{"formula": "CaZr₂F₁₁", "sg": "#72", "xc": "DFT-r2SCAN", "log-log slope of magnetic moment versus volume": 0.04, "B [GPa]": 57.5}
{"formula": "Gd₃Co₃Ga", "sg": "#63", "xc": "DFT-r2SCAN", "log-log slope of magnetic moment versus volume": 0.33, "B [GPa]": 73.9}
{"formula": "MnRh₄Zn₅", "sg": "#12", "xc": "DFT-r2SCAN", "log-log slope of magnetic moment versus volume": 0.45, "B [GPa]": 170}
{"formula": "Sc₃Te", "sg": "#63", "xc": "DFT-r2SCAN", "log-log slope of magnetic moment versus volume": 0.15, "B [GPa]": 69.3}
{"formula": "Y₂MgZr", "sg": "#123", "xc": "DFT-r2SCAN", "log-log slope of magnetic moment versus volume": 3.33, "B [GPa]": 46.6}
{"formula": "FeNi₆Zn", "sg": "#123", "xc": "DFT-r2SCAN", "log-log slope of magnetic moment versus volume": 0.58, "B [GPa]": 201}
{"formula": "Cr₂NiPt₆", "sg": "#69", "xc": "DFT-r2SCAN", "log-log slope of magnetic moment versus volume": 1.16, "B [GPa]": 229}
{"formula": "CrPt₄Cu₃", "sg": "#139", "xc": "DFT-r2SCAN", "log-log slope of magnetic moment versus volume": 0.81, "B [GPa]": 209}
{"formula": "GaCr₅Se₈", "sg": "#216", "xc": "DFT-r2SCAN", "log-log slope of magnetic moment versus volume": 0.36, "B [GPa]": 75.8}
{"formula": "TaFe₂Ni₉", "sg": "#123", "xc": "DFT-r2SCAN", "log-log slope of magnetic moment versus volume": 0.51, "B [GPa]": 221}
{"formula": "Sc₄CSb₂", "sg": "#139", "xc": "DFT-r2SCAN", "log-log slope of magnetic moment versus volume": -0.16, "B [GPa]": 83.3}
{"formula": "La8Co3Pt", "sg": "P1", "xc": "DFT-r2SCAN", "log-log slope of magnetic moment versus volume": 3.73, "B [GPa]": 32.4}